PET-OMat-S (machine-learned potential) gives PdPtSi2 [P2_1/m] a bulk modulus of 157 GPa.

PET-MAD-S 1.6 (machine-learned potential) gives NbZr2CN2 [Immm] a bulk modulus of 221 GPa.